Computed values

triclinic Pb3HgSe4 (P1)
functional: MS-PBEl
m_e*: 0.27 m0

monoclinic MgAgGaTe3 (Cm)
functional: r2SCAN
m_e*: 0.13 m0

monoclinic SrMgO4 (C2)
functional: r2SCAN
m_e*: 1.48 m0

hexagonal KSrGeO3F (P-6m2)
functional: LDA
m_e*: 0.52 m0

cubic RaCaScBiO6 (F-43m)
functional: r2SCAN
m_e*: 0.53 m0

monoclinic CsLiCdSe2 (Cm)
functional: r2SCAN
m_e*: 0.25 m0

rosiaite-type lead metaantimonate, -4.5% biaxial (0001) strain at constant perpendicular cell length
functional: r2SCAN
m_e*: 0.40 m0

LiLa2NbO6 (P21/c), +1% uniaxial strain along [001]
functional: PBEsol
m_e*: 2.07 m0

tetragonal KNa2AsO4 (I-42m)
functional: PBEsol+U+D3(BJ)
m_e*: 0.45 m0

beta-vanadium(V) oxide (P21/m)
functional: r2SCAN+D3(BJ)
remark: doubtful
m_e*: 1.09 m0

MgSnO3 (Cmcm)
functional: r2SCAN
m_e*: 0.27 m0

rhombohedral SiCl3 (R-3), -2.4% biaxial (0001) strain at constant perpendicular cell length
functional: HLE17
m_e*: 2.15 m0